| Compound | Space group | Functional | Lowest optical phonon at the zone centre (negative if imaginary) [cm⁻¹] |
|---|---|---|---|
| HfRh2Zn | P4/mmm | PET-MAD-S 1.6 (machine-learned potential) | 125.8 |
| ScZrTaO6 | P42nm | DFT-HSE06 | 68.31 |